Relaxed structures from a DFT study of interstitial C near the interface of SiO2 on 4H-SiC(1-100)

They can include metastable forms and reference structures, such as a clean host or a free molecule. Learned potentials proposed many of the starting structures, and made any amorphous part.

A periodic cell (C81H4O69Si112), relaxed in r2SCAN:
266
Lattice="12.3112 0 0 0 10.0772 0 -0.1149 0.7693 25.09" pbc="T T T"
Si 7.625 5.179 0.202
Si 4.524 5.28 0.196
C 1.474 7.184 0.227
C 4.609 7.178 0.186
H 3.041 10.025 0.177
Si 1.474 5.297 0.307
C 7.65 7.102 0.316
Si 10.737 5.148 0.355
C 10.707 7.037 0.358
Si 6.094 2.684 1.142
Si 3.019 2.786 1.125
C 6.077 4.577 1.057
C 9.142 4.56 1.144
Si 3.046 7.761 1.122
Si 9.178 2.71 1.242
Si 12.288 2.656 1.163
C 12.29 4.543 1.172
C 3.023 4.677 1.192
Si 6.097 7.76 1.181
Si 9.193 7.766 1.19
Si 12.265 7.766 1.163
C 3.036 9.631 1.203
C 6.152 9.646 1.19
C 12.225 9.644 1.192
C 9.187 9.66 1.184
Si 1.491 0.196 2.044
Si 4.579 0.208 2.036
C 1.519 2.091 2.035
C 4.543 2.107 2.012
Si 7.653 0.193 2.103
Si 10.718 0.192 2.104
C 7.63 2.09 2.079
C 10.735 2.09 2.082
Si 6.091 5.221 2.9
Si 9.164 5.225 2.931
Si 12.268 5.209 2.949
C 3.031 7.143 2.925
C 6.094 7.117 2.946
C 9.177 7.122 2.947
C 12.26 7.109 2.932
Si 3.028 5.256 2.954
Si 1.499 2.712 3.821
Si 4.555 2.713 3.807
Si 7.639 2.711 3.84
Si 10.729 2.711 3.844
C 1.493 4.602 3.847
C 4.565 4.6 3.817
C 7.631 4.599 3.814
C 10.713 4.6 3.823
Si 7.638 7.743 3.838
Si 10.726 7.74 3.836
Si 1.49 7.752 3.823
Si 4.562 7.757 3.827
C 1.483 9.641 3.827
C 4.574 9.647 3.822
C 7.654 9.63 3.86
C 10.722 9.628 3.86
Si 3.028 0.19 4.71
Si 6.106 0.192 4.72
Si 9.19 0.188 4.744
Si 12.266 0.19 4.73
C 3.026 2.086 4.708
C 6.098 2.086 4.699
C 9.188 2.086 4.727
C 12.268 2.088 4.718
Si 1.487 5.232 5.622
Si 4.568 5.231 5.596
Si 7.643 5.231 5.599
Si 10.721 5.231 5.604
C 1.49 7.126 5.612
C 4.567 7.128 5.605
C 7.653 7.123 5.61
C 10.727 7.122 5.612
Si 3.024 2.71 6.48
Si 6.108 2.709 6.468
Si 9.194 2.711 6.502
Si 12.26 2.713 6.493
C 3.033 4.6 6.504
C 6.103 4.597 6.475
C 9.189 4.6 6.492
C 12.251 4.602 6.505
Si 3.032 7.747 6.501
Si 6.114 7.749 6.489
Si 9.192 7.749 6.503
Si 12.261 7.748 6.508
C 3.026 9.636 6.491
C 6.115 9.637 6.492
C 9.198 9.637 6.514
C 12.264 9.636 6.505
C 4.571 2.082 7.336
C 1.479 2.085 7.368
C 7.648 2.085 7.363
C 10.735 2.094 7.407
Si 1.488 10.268 7.386
Si 4.571 10.264 7.365
Si 7.656 10.268 7.383
Si 10.735 10.272 7.407
Si 6.107 5.229 8.244
Si 3.037 5.228 8.292
Si 9.194 5.233 8.273
Si 12.246 5.231 8.29
C 3.042 7.122 8.285
C 6.129 7.121 8.257
C 9.198 7.126 8.279
C 12.258 7.124 8.295
Si 1.471 2.703 9.138
Si 4.578 2.708 9.089
Si 7.649 2.711 9.132
C 7.642 4.599 9.107
C 4.581 9.62 9.133
Si 10.737 2.719 9.197
C 1.473 4.593 9.16
C 4.593 4.598 9.176
C 10.714 4.61 9.22
Si 1.496 7.748 9.165
Si 4.606 7.736 9.153
Si 7.662 7.752 9.163
Si 10.718 7.754 9.195
C 1.485 9.635 9.166
C 7.667 9.637 9.156
C 10.743 9.643 9.187
C 3.037 2.051 9.922
C 6.096 2.074 9.967
C 9.182 2.083 10.032
Si 3.045 10.231 10.019
Si 6.115 10.267 10.006
C -0.03 2.104 10.121
Si -0.037 10.278 10.097
Si 9.203 10.278 10.06
Si 1.471 5.241 10.927
Si 7.636 5.239 10.854
C 1.505 7.132 10.942
C 4.653 7.117 10.938
C 7.67 7.137 10.947
Si 4.636 5.223 10.99
Si 10.708 5.263 11.028
C 10.703 7.156 11.004
Si 3.024 2.704 11.618
Si 6.057 2.678 11.721
Si 9.198 2.688 11.804
C 3.022 4.591 11.752
C 9.112 4.565 11.781
Si 3.098 7.701 11.784
Si -0.04 7.772 11.82
Si 6.163 7.803 11.841
C 3.062 9.572 11.803
C 6.127 9.676 11.774
Si -0.027 2.762 11.941
C 6.197 4.552 11.866
C 12.255 4.657 11.939
Si 9.167 7.82 11.884
C -0.03 9.634 11.896
C 9.211 9.697 11.853
C 4.504 2.091 12.592
C 7.592 2.116 12.641
C 1.601 2.057 12.659
C 10.723 2.094 12.729
Si 1.559 10.23 12.7
Si 4.58 10.278 12.661
Si 7.637 10.327 12.688
Si 10.753 10.299 12.808
O 8.692 4.943 13.155
O 3.274 6.925 13.235
O 12.237 7.117 13.324
Si 7.149 4.448 13.529
Si 2.982 5.334 13.46
O 6.374 7.49 13.47
O 8.969 7.559 13.516
Si 0.075 5.519 13.623
H 10.652 2.485 13.754
O 7.297 2.835 13.894
O 2.117 2.529 13.959
Si 3.763 2.775 14.127
H 4.616 9.823 14.066
O 1.555 5.249 14.205
O 1.723 9.745 14.237
O 7.6 9.712 14.203
O 4.004 4.402 14.327
Si 7.649 8.08 14.345
O 10.829 9.847 14.386
O 11.369 5.116 14.807
O 6.66 5.126 14.874
O 4.222 2.062 15.476
O 2.807 7.744 15.702
Si 1.774 9.002 15.668
O 7.654 7.785 15.936
Si 11.199 9.396 15.903
O 0.253 8.517 15.961
O 11.074 3.06 16.373
Si 11.347 4.659 16.356
Si 6.12 5.156 16.392
O 5.082 6.4 16.445
O 9.984 8.602 16.577
Si 3.996 7.525 16.794
O 2.292 10.079 16.778
O 11.493 0.58 16.863
Si 4.216 2.825 16.905
O 2.968 3.845 17.044
O 5.502 3.773 16.958
O 4.645 9.023 17.048
O 0.459 4.907 17.13
O 10.129 5.382 17.113
Si 8.537 8.306 17.23
O 7.426 5.256 17.291
Si 11.72 2.034 17.445
O 0.965 2.4 17.694
Si 3.624 10.137 17.718
Si 1.559 3.909 17.811
O 4.192 1.566 17.927
O 7.851 9.613 17.948
Si 8.808 5.498 18.037
O 3.233 7.113 18.171
O 8.71 7.113 18.352
O 11.046 2.267 18.893
O 8.888 4.348 19.194
O 3.289 9.57 19.202
O 1.88 4.32 19.339
Si 3.504 7.984 19.515
O 9.753 9.801 19.528
Si 8.152 10.161 19.477
O 7.976 1.732 19.779
O 5.066 7.719 19.843
O 12.085 8.279 20.088
Si 8.6 3.197 20.334
Si 11.346 2.227 20.488
O 7.194 9.246 20.464
Si 10.965 9.393 20.525
O 2.394 7.551 20.589
Si 1.279 4.391 20.837
O 11.714 0.703 20.906
O 0.222 3.182 20.998
O 0.512 5.819 20.987
Si 0.837 7.409 21.001
Si 6.198 8.02 20.963
O 9.956 2.762 21.116
O 6.963 6.6 21.228
O 7.792 4.085 21.472
O 10.128 8.782 21.734
O 2.485 4.173 21.93
Si 7.84 5.577 22.133
O 9.328 6.299 22.224
O 5.292 8.324 22.256
O 0.676 7.978 22.5
Si 9.556 7.796 22.809
O 7.995 8.359 23.127
O 3.004 8.98 23.212
Si 2.756 4.519 23.488
Si 1.461 8.816 23.637
Si 4.611 8.904 23.599
O 7.392 5.516 23.71
O 0.785 10.32 23.692
O 4.988 10.511 23.688
O 4.105 5.424 23.771
O 7.678 0.918 23.874
O 10.5 0.87 23.883
O 1.461 5.428 23.895
H 10.667 5.497 24.036
O 10.542 8.128 24.038
C 7.171 8.469 24.135
Si 11.992 1.044 24.563
Si 6.178 1.077 24.56
Si 9.093 1.233 24.614
O 2.854 3.27 24.566
O -0.102 2.665 24.77
O 5.973 2.697 24.767
O 9.1 2.853 24.824

A periodic cell (C81H4O69Si112), relaxed in r2SCAN:
266
Lattice="12.3112 0 0 0 10.0772 0 -0.1149 0.7693 25.09" pbc="T T T"
C 4.606 7.221 0.149
Si 7.616 5.171 0.18
Si 4.513 5.306 0.176
C 7.713 7.084 0.157
C 1.481 7.202 0.211
H 3.013 10.059 0.176
Si 1.465 5.312 0.305
C 10.75 7.018 0.348
Si 10.734 5.129 0.383
Si 3.002 2.807 1.134
C 9.13 4.545 1.136
C 6.06 4.624 1.058
Si 3.042 7.79 1.12
Si 6.143 7.822 1.064
C 6.134 9.706 1.135
Si 6.04 2.746 1.169
Si 9.173 2.683 1.193
Si 12.28 2.659 1.16
C 12.297 4.546 1.183
C 3.018 4.703 1.185
Si 9.224 7.787 1.182
Si 12.276 7.777 1.169
C 3.022 9.657 1.199
C 9.149 9.668 1.165
C 12.211 9.654 1.181
Si 1.473 0.213 2.04
Si 4.565 0.237 2.032
C 1.508 2.105 2.041
C 4.514 2.136 2.044
C 7.603 2.111 2.046
Si 7.637 0.22 2.071
Si 10.692 0.206 2.074
C 10.727 2.097 2.076
Si 9.164 5.22 2.914
Si 3.029 5.276 2.949
Si 6.094 5.256 2.879
C 9.194 7.121 2.923
C 12.276 7.121 2.934
C 3.038 7.164 2.912
C 6.128 7.157 2.856
Si 12.273 5.219 2.951
Si 1.494 2.725 3.823
Si 4.545 2.737 3.82
Si 7.631 2.727 3.816
Si 10.725 2.719 3.832
C 1.499 4.616 3.846
C 4.57 4.63 3.81
C 7.625 4.617 3.801
C 10.714 4.608 3.815
Si 1.498 7.769 3.822
Si 4.583 7.78 3.787
Si 7.65 7.764 3.804
Si 10.736 7.752 3.825
C 7.646 9.65 3.836
C 10.714 9.639 3.841
C 1.481 9.655 3.822
C 4.574 9.666 3.809
Si 3.026 0.207 4.703
Si 6.106 0.209 4.708
Si 9.184 0.202 4.725
Si 12.258 0.202 4.718
C 3.02 2.102 4.716
C 6.096 2.103 4.693
C 9.179 2.099 4.711
C 12.262 2.099 4.715
Si 1.491 5.244 5.619
Si 4.572 5.249 5.588
Si 7.644 5.244 5.585
Si 10.722 5.241 5.595
C 1.497 7.139 5.606
C 4.581 7.145 5.574
C 7.655 7.138 5.581
C 10.731 7.132 5.6
Si 3.023 2.723 6.483
Si 6.109 2.722 6.462
Si 9.19 2.721 6.489
Si 12.258 2.722 6.487
C 3.037 4.614 6.5
C 6.105 4.611 6.467
C 9.188 4.611 6.481
C 12.253 4.612 6.499
Si 3.042 7.76 6.485
Si 6.12 7.764 6.471
Si 9.193 7.761 6.486
Si 12.265 7.758 6.499
C 3.029 9.648 6.483
C 9.196 9.649 6.499
C 12.262 9.646 6.496
C 6.115 9.65 6.481
C 4.572 2.094 7.332
C 1.477 2.095 7.367
C 7.648 2.095 7.356
C 10.732 2.103 7.398
Si 1.488 10.277 7.378
Si 4.573 10.275 7.358
Si 7.656 10.279 7.372
Si 10.734 10.281 7.396
Si 6.109 5.238 8.236
C 6.132 7.131 8.243
Si 3.04 5.237 8.287
Si 9.195 5.241 8.263
Si 12.249 5.239 8.284
C 3.048 7.131 8.273
C 9.198 7.135 8.265
C 12.26 7.132 8.287
Si 1.471 2.71 9.136
Si 4.58 2.716 9.086
Si 7.65 2.719 9.126
C 7.643 4.607 9.099
Si 4.61 7.744 9.145
C 4.583 9.628 9.126
C 7.668 9.645 9.147
Si 10.737 2.724 9.189
C 1.476 4.6 9.155
C 4.596 4.606 9.172
C 10.715 4.616 9.212
Si 1.5 7.755 9.158
Si 7.663 7.76 9.152
Si 10.719 7.76 9.185
C 1.487 9.641 9.16
C 10.743 9.649 9.179
C 3.038 2.058 9.92
C 6.097 2.08 9.964
C 9.183 2.088 10.025
Si 3.046 10.237 10.014
Si 6.117 10.273 10
C -0.03 2.108 10.117
Si -0.036 10.281 10.093
Si 9.204 10.283 10.052
Si 7.639 5.243 10.847
Si 1.473 5.244 10.924
C 1.507 7.135 10.938
C 4.654 7.121 10.933
C 7.672 7.141 10.938
Si 4.638 5.228 10.986
Si 10.71 5.265 11.02
C 10.703 7.159 10.995
Si 3.025 2.706 11.619
Si 6.058 2.682 11.717
Si 9.2 2.69 11.798
C 3.024 4.595 11.752
C 9.115 4.567 11.774
Si 3.101 7.705 11.78
Si -0.041 7.77 11.818
Si 6.165 7.807 11.836
C 3.064 9.576 11.8
C 6.129 9.68 11.768
C 9.213 9.7 11.845
Si -0.027 2.76 11.937
C 6.2 4.556 11.862
C -0.055 4.656 11.934
Si 9.168 7.823 11.877
C -0.027 9.633 11.895
C 4.506 2.095 12.594
C 7.594 2.117 12.635
C 1.602 2.054 12.66
C 10.723 2.093 12.726
Si 1.563 10.225 12.705
Si 4.583 10.282 12.658
Si 7.64 10.329 12.682
Si 10.753 10.296 12.804
O 8.697 4.945 13.148
O 3.273 6.934 13.237
O 12.225 7.108 13.32
Si 7.155 4.448 13.522
Si 2.984 5.341 13.459
O 6.376 7.493 13.465
O 8.97 7.561 13.51
Si 0.072 5.51 13.621
H 10.65 2.486 13.75
O 7.303 2.836 13.889
O 2.115 2.531 13.96
Si 3.761 2.778 14.129
H 4.619 9.824 14.062
O 1.556 5.255 14.202
O 1.737 9.719 14.238
O 7.602 9.714 14.198
O 4.002 4.407 14.331
Si 7.651 8.083 14.341
O 10.823 9.831 14.379
O 11.378 5.08 14.808
O 6.671 5.121 14.87
O 4.206 2.067 15.485
Si 1.773 8.987 15.679
O 2.802 7.723 15.761
O 7.656 7.789 15.934
Si 11.194 9.387 15.9
O 0.248 8.505 15.959
O 11.039 3.06 16.438
Si 11.342 4.651 16.367
Si 6.127 5.148 16.385
O 5.106 6.407 16.429
O 9.973 8.617 16.595
O 11.504 0.578 16.839
Si 4.026 7.522 16.82
O 2.291 10.07 16.784
Si 4.207 2.826 16.915
O 5.494 3.774 16.955
O 2.963 3.845 17.077
O 0.456 4.901 17.137
O 10.13 5.405 17.102
O 4.655 9.028 17.064
Si 8.527 8.301 17.241
O 7.428 5.242 17.291
Si 11.709 2.011 17.474
O 0.954 2.391 17.701
Si 3.62 10.133 17.727
Si 1.544 3.898 17.828
O 4.187 1.563 17.936
Si 8.811 5.491 18.034
O 7.816 9.586 17.981
O 3.36 7.083 18.235
O 8.7 7.103 18.357
O 11.055 2.161 18.938
O 8.903 4.329 19.179
O 3.279 9.561 19.21
O 1.833 4.295 19.365
Si 8.117 10.155 19.501
Si 3.484 7.987 19.575
O 9.702 9.777 19.585
O 7.941 1.727 19.756
O 4.976 7.772 20.147
O 12.016 8.24 20.084
Si 8.573 3.183 20.317
Si 11.305 2.151 20.543
O 2.308 7.517 20.549
O 7.172 9.275 20.535
Si 10.879 9.309 20.593
Si 1.224 4.345 20.861
O 0.197 3.108 21.029
O 0.446 5.772 21.006
Si 0.765 7.366 20.985
O 11.607 10.702 21.021
O 9.913 2.742 21.12
Si 6.231 8.055 21.116
O 7.044 6.661 21.321
O 7.716 4.063 21.417
O 10.025 8.545 21.708
O 2.444 4.154 21.944
Si 7.846 5.51 22.157
O 9.384 6.091 22.255
O 0.637 7.97 22.47
O 5.588 8.387 22.571
Si 9.639 7.572 22.893
O 2.948 8.944 23.088
Si 2.729 4.527 23.493
Si 1.402 8.812 23.607
Si 4.479 8.955 23.605
O 7.359 5.428 23.713
O 8.572 9.461 23.737
O 0.774 10.326 23.685
O 4.887 10.541 23.731
O 7.47 1.332 23.809
O 4.078 5.444 23.757
O 10.493 0.891 23.863
O 1.442 5.448 23.892
O 10.796 7.955 23.997
C 8.239 8.276 23.995
H 10.667 5.431 24.082
Si 8.978 1.132 24.502
Si 11.961 1.061 24.547
Si 6.042 1.259 24.543
O 2.823 3.287 24.577
O -0.088 2.675 24.769
O 5.713 2.839 24.781
O 9.142 2.785 24.816

A periodic cell (C81H4O69Si112, charge +1, net moment 1 μB), relaxed in r2SCAN:
266
Lattice="12.3112 0 0 0 10.0772 0 -0.1149 0.7693 25.09" pbc="T T T"
Si 4.501 5.308 0.176
C 1.453 7.207 0.207
C 4.577 7.221 0.192
H 3.011 10.068 0.184
Si 1.459 5.318 0.297
C 10.694 7.046 0.318
Si 10.726 5.151 0.364
C 7.575 7.512 0.473
C 6.08 4.608 0.985
Si 6.065 2.703 1.141
Si 2.998 2.822 1.123
C 9.118 4.556 1.099
Si 3.004 7.796 1.133
Si 9.172 2.703 1.232
Si 12.277 2.677 1.153
C 12.283 4.566 1.169
C 3.011 4.712 1.183
Si 12.253 7.784 1.169
Si 9.249 7.892 1.23
C 3.011 9.665 1.207
C 6.101 9.727 1.226
C 9.188 9.743 1.22
C 12.209 9.662 1.193
Si 5.977 7.87 1.257
C 1.503 2.118 2.029
C 4.516 2.154 2.015
Si 1.47 0.225 2.052
Si 7.631 0.239 2.127
Si 10.728 0.239 2.125
Si 4.532 0.265 2.064
C 7.61 2.125 2.073
C 10.732 2.124 2.08
Si 9.144 5.246 2.899
Si 6.091 5.252 2.87
C 9.181 7.15 2.931
C 12.254 7.132 2.931
C 3.013 7.173 2.925
Si 12.259 5.231 2.95
Si 3.015 5.284 2.951
C 6.07 7.15 2.958
Si 1.485 2.738 3.823
Si 4.541 2.748 3.814
Si 7.626 2.742 3.84
Si 10.718 2.741 3.847
C 1.484 4.627 3.841
C 4.563 4.634 3.796
C 7.619 4.633 3.793
C 10.694 4.628 3.803
Si 1.477 7.779 3.834
Si 4.534 7.787 3.849
Si 7.632 7.774 3.839
Si 10.729 7.765 3.847
C 1.469 9.668 3.83
C 4.553 9.678 3.832
C 7.641 9.658 3.866
C 10.715 9.654 3.866
Si 3.01 0.218 4.725
Si 6.091 0.22 4.731
Si 12.256 0.216 4.743
C 3.014 2.113 4.707
C 6.086 2.114 4.695
C 9.175 2.112 4.72
C 12.255 2.114 4.716
Si 9.181 0.214 4.753
Si 1.479 5.253 5.623
Si 4.563 5.255 5.591
Si 7.635 5.255 5.593
Si 10.709 5.253 5.599
C 1.481 7.148 5.612
C 7.647 7.146 5.6
C 10.72 7.143 5.61
C 4.555 7.151 5.609
Si 3.015 2.731 6.485
Si 6.099 2.73 6.472
Si 9.184 2.731 6.504
Si 12.251 2.733 6.497
C 3.028 4.62 6.495
C 6.097 4.618 6.465
C 9.179 4.62 6.481
C 12.241 4.621 6.496
Si 3.021 7.768 6.511
Si 6.106 7.771 6.491
Si 9.185 7.77 6.506
Si 12.255 7.768 6.515
C 3.015 9.657 6.496
C 6.105 9.658 6.493
C 9.19 9.657 6.515
C 12.255 9.655 6.51
C 4.563 2.101 7.334
C 1.47 2.103 7.367
C 7.639 2.102 7.359
C 10.725 2.111 7.403
Si 1.479 10.286 7.396
Si 4.562 10.282 7.373
Si 7.647 10.286 7.388
Si 10.728 10.289 7.414
Si 6.102 5.244 8.243
Si 3.033 5.242 8.291
Si 9.188 5.247 8.271
Si 12.241 5.245 8.289
C 3.035 7.136 8.286
C 6.124 7.136 8.252
C 9.193 7.14 8.274
C 12.253 7.138 8.294
Si 1.466 2.715 9.142
Si 4.572 2.721 9.093
Si 7.643 2.723 9.135
C 7.637 4.611 9.101
C 4.576 9.632 9.134
Si 10.731 2.73 9.199
C 1.47 4.605 9.152
C 4.589 4.61 9.171
C 10.708 4.621 9.213
Si 4.601 7.748 9.156
Si 1.491 7.76 9.172
Si 7.657 7.765 9.163
Si 10.713 7.765 9.196
C 1.48 9.646 9.17
C 7.661 9.649 9.155
C 10.738 9.654 9.189
C 3.031 2.062 9.922
C 6.09 2.083 9.966
C 9.177 2.092 10.029
Si 3.04 10.241 10.026
Si 6.111 10.276 10.011
C -0.035 2.111 10.12
Si -0.041 10.285 10.105
Si 9.198 10.287 10.064
Si 1.473 5.246 10.924
Si 7.635 5.245 10.852
C 1.503 7.137 10.945
C 4.65 7.123 10.936
C 7.668 7.143 10.941
Si 4.636 5.229 10.99
Si 10.707 5.268 11.024
C 10.701 7.161 10.998
Si 3.02 2.708 11.624
Si 6.053 2.681 11.724
Si 9.196 2.69 11.806
C 3.023 4.596 11.751
C 9.112 4.567 11.777
Si 3.098 7.707 11.787
Si -0.044 7.773 11.824
Si 6.161 7.807 11.84
C 3.06 9.577 11.806
C 6.125 9.68 11.776
Si -0.03 2.762 11.942
C 6.197 4.556 11.863
C -0.053 4.656 11.923
Si 9.166 7.824 11.88
C -0.03 9.636 11.902
C 9.209 9.701 11.852
C 4.501 2.095 12.596
C 7.59 2.115 12.641
C 1.598 2.055 12.666
C 10.72 2.094 12.73
Si 1.561 10.226 12.716
Si 4.579 10.281 12.666
Si 7.636 10.325 12.696
Si 10.751 10.297 12.811
O 8.693 4.944 13.149
O 3.279 6.934 13.239
O 12.221 7.106 13.322
Si 7.152 4.448 13.524
Si 2.989 5.341 13.461
O 6.375 7.483 13.464
O 8.973 7.553 13.507
Si 0.081 5.506 13.604
H 10.648 2.489 13.754
O 7.295 2.837 13.892
O 2.111 2.536 13.963
Si 3.758 2.776 14.133
H 4.617 9.823 14.069
O 1.559 5.257 14.197
O 1.744 9.715 14.247
O 7.601 9.698 14.207
O 4.004 4.403 14.332
Si 7.653 8.066 14.34
O 10.827 9.824 14.382
O 11.382 5.038 14.766
O 6.668 5.123 14.869
O 4.201 2.05 15.481
Si 1.782 8.965 15.68
O 2.812 7.703 15.76
O 7.668 7.741 15.926
O 0.257 8.473 15.947
Si 11.206 9.358 15.892
Si 11.363 4.615 16.323
O 11.067 3.022 16.399
Si 6.132 5.126 16.386
O 5.111 6.382 16.449
O 9.987 8.582 16.583
O 11.523 0.538 16.846
Si 4.032 7.502 16.822
O 2.293 10.038 16.799
Si 4.22 2.806 16.911
O 5.515 3.742 16.946
O 10.143 5.38 17.026
O 2.991 3.847 17.073
O 0.468 4.877 17.104
O 4.663 9.008 17.069
Si 8.55 8.235 17.227
O 7.436 5.21 17.29
Si 11.748 1.985 17.437
O 0.992 2.37 17.657
Si 3.629 10.114 17.73
Si 1.562 3.884 17.797
O 4.19 1.546 17.934
Si 8.847 5.436 17.981
O 7.818 9.496 17.984
O 3.36 7.07 18.241
O 8.746 7.041 18.346
O 11.109 2.161 18.908
O 8.993 4.233 19.08
O 3.305 9.545 19.223
O 1.831 4.28 19.342
O 9.76 9.738 19.526
Si 8.157 10.071 19.481
Si 3.527 7.972 19.573
O 7.98 1.641 19.695
O 12.108 8.231 20.031
O 5.032 7.755 20.115
Si 8.632 3.092 20.204
Si 11.355 2.138 20.506
Si 10.967 9.304 20.504
O 2.385 7.499 20.594
O 7.25 9.196 20.567
Si 1.244 4.342 20.839
O 0.213 3.111 21.038
O 0.477 5.775 20.998
Si 0.828 7.36 20.97
O 11.682 10.688 20.967
O 9.939 2.674 21.078
Si 6.265 7.99 21.118
O 7.747 3.985 21.258
O 7.044 6.568 21.312
O 10.122 8.555 21.647
O 2.462 4.162 21.93
Si 7.894 5.39 22.043
O 9.426 6.038 22.189
O 0.649 7.97 22.457
O 5.568 8.282 22.57
Si 9.755 7.524 22.76
O 2.96 8.956 23.12
O 8.28 7.996 23.412
Si 2.734 4.54 23.474
O 7.427 5.048 23.577
Si 1.406 8.811 23.601
Si 4.5 8.907 23.613
O 4.07 5.477 23.747
O 0.764 10.323 23.681
O 4.983 10.471 23.735
O 7.634 0.831 23.922
O 10.47 0.828 23.893
O 1.437 5.446 23.888
O 10.735 8.011 23.972
H 10.667 5.478 24.052
C 7.736 7.523 24.492
Si 11.968 1.048 24.559
Si 6.147 1.109 24.589
Si 9.064 1.218 24.613
O 2.851 3.303 24.564
O 5.946 2.72 24.757
O 12.177 2.671 24.763
O 9.068 2.837 24.811
Si 7.514 5.695 25.071
